Calculated properties

We ran r2SCAN+rVV10 on a wurtzite ZnO(0001) capacitor with Re(0001) electrodes under short-circuit boundary conditions (8 cation planes thick, hcp Re strained to fit the film, single domain, at the interface that the polarization points away from) (remark: not checked against measurements; an interface reacted) and found that its areal density of O(film)–Re(electrode) contacts is 25.9 per nm², its min. contact length (film O to electrode Re) is 2.08 Å, its average O(film)–Re(electrode) contact distance is 2.13 Å, its areal density of Zn(film)–Re(electrode) contacts is 29.6 per nm², its min. contact length (film Zn to electrode Re) is 2.74 Å and its average Zn(film)–Re(electrode) contact distance is 3.03 Å.